rev-vdW-DF2 gives Ni interstitial within a freestanding 2H-MoTe2 monolayer a favored charge state with the Fermi energy at the gap centre of 0.00 e.

dielectric-dependent range-separated hybrid r²SCAN gives F on Se's site in free-standing monolayer 1T-SnSe2 a favored charge state with the Fermi energy at the gap centre of 1 e, a largest stable q (signed) of 1 e and a lower end of the range of stable charges of -1 e.

HSE06 predicts that substitutional Cl on the Se site in freestanding 2H-MoSe2 monolayer (remark: a charge is only barely stable) has a favored charge state with the Fermi energy at the gap centre of 1 e, a largest stable q (signed) of 1 e and a lower end of the range of stable charges of -1 e.

dielectric-dependent range-separated hybrid r²SCAN gives free-standing 2H-WS2 ML with Fe at one W site and an H atom adsorbed beside it (remark: a charge is only barely stable) a favored charge state with the Fermi energy at the gap centre of 0.00 e, a largest stable q (signed) of 1 e and a lower end of the range of stable charges of -2 e.

rev-vdW-DF2 predicts that substitutional As on the S site in freestanding GaS monolayer has a favored charge state with the Fermi energy at the gap centre of -1 e.

dielectric-dependent range-separated hybrid r²SCAN gives N on As's site in free-standing monolayer arsenene (buckled honeycomb) (remark: a charge is only barely stable) a favored charge state with the Fermi energy at the gap centre of 0.00 e, a largest stable q (signed) of 1 e and a lower end of the range of stable charges of -1 e.

dielectric-dependent range-separated hybrid r²SCAN gives C on Te's site in free-standing monolayer 2H-WTe2 a favored charge state with the Fermi energy at the gap centre of 0.00 e, a largest stable q (signed) of 0.00 e and a lower end of the range of stable charges of -1 e.

HSE06 gives a 4% biaxially stretched free-standing 2H-MoS2 monolayer containing one molybdenum monovacancy (remark: a charge is only barely stable) a favored charge state with the Fermi energy at the gap centre of 0.00 e, a largest stable q (signed) of 1 e and a lower end of the range of stable charges of -1 e.

rev-vdW-DF2 predicts that S_i (within the layer) in free-standing monolayer MoSSe (Janus 2H) has a favored charge state with the Fermi energy at the gap centre of 0.00 e.

HSE06 predicts that complex of F_Se and an adjacent in-plane V_Se in a free-standing 2H-phase WSe2 monolayer has a favored charge state with the Fermi energy at the gap centre of 0.00 e, a largest stable q (signed) of 1 e and a lower end of the range of stable charges of -1 e.

rev-vdW-DF2 predicts that Al-for-N substitution in a suspended h-BN monolayer (remark: a further charge may be stable) has a favored charge state with the Fermi energy at the gap centre of 0.00 e.

dielectric-dependent range-separated hybrid r²SCAN predicts that Al_Sn in free-standing monolayer 1T-SnS2 has a favored charge state with the Fermi energy at the gap centre of -1 e, a largest stable q (signed) of 1 e and a lower end of the range of stable charges of -1 e.

HSE06 predicts that carbon interstitial embedded in the layer of an unsupported 1T-HfS2 monolayer (remark: a further charge may be stable) has a favored charge state with the Fermi energy at the gap centre of 0.00 e, a largest stable q (signed) of 2 e and a lower end of the range of stable charges of 0.00 e.

dielectric-dependent range-separated hybrid r²SCAN gives bismuth adatom on a single layer of GaSe in vacuum, with no substrate (remark: a charge is only barely stable) a favored charge state with the Fermi energy at the gap centre of 0.00 e, a largest stable q (signed) of 1 e and a lower end of the range of stable charges of -1 e.

dielectric-dependent range-separated hybrid r²SCAN predicts that Ni_Pt in free-standing monolayer 1T-PtSe2 has a favored charge state with the Fermi energy at the gap centre of 0.00 e, a largest stable q (signed) of 0.00 e and a lower end of the range of stable charges of -1 e.

rev-vdW-DF2 predicts that Ge on In's site beside a vacancy of Se in free-standing monolayer InSe has a favored charge state with the Fermi energy at the gap centre of 0.00 e.

r²SCAN+rVV10 gives substitutional Cr on the Mo site in freestanding MoSi2N4 monolayer a favored charge state with the Fermi energy at the gap centre of 0.00 e.

HSE06 gives O2 occupying one S site in an unsupported 1T-phase ZrS2 monolayer a favored charge state with the Fermi energy at the gap centre of 0.00 e, a largest stable q (signed) of 2 e and a lower end of the range of stable charges of 0.00 e.

dielectric-dependent range-separated hybrid r²SCAN predicts that adjacent Se vacancies in the same plane of free-standing monolayer 1T-HfSe2 (remark: a further charge may be stable) has a favored charge state with the Fermi energy at the gap centre of 2 e, a largest stable q (signed) of 2 e and a lower end of the range of stable charges of 0.00 e.

rev-vdW-DF2 gives substitutional Ag on the Sn site in freestanding SnO monolayer a favored charge state with the Fermi energy at the gap centre of -1 e.

dielectric-dependent range-separated hybrid r²SCAN predicts that F-for-P substitution in suspended monolayer black phosphorus has a favored charge state with the Fermi energy at the gap centre of 0.00 e, a largest stable q (signed) of 0.00 e and a lower end of the range of stable charges of -1 e.

r²SCAN+rVV10 gives P on S's site in free-standing monolayer SnS (puckered) a favored charge state with the Fermi energy at the gap centre of -1 e.